First-principles data

With r²SCAN, we obtain for CoGeS3 (I41/amd) a net magnetization of 0.00 μB per atom.
With r²SCAN, we obtain for InW$_2$N$_5$ (Pbam) a net magnetization of 0.00 μB per atom.
Calculations on AgCdGaTe$_3$ (Cm) with r2SCAN+rVV10 yield a net magnetization of 0.00 μB per atom.
Calculations on S (I4mm) with rev-vdW-DF2 yield a net magnetization of 0.00 μB per atom.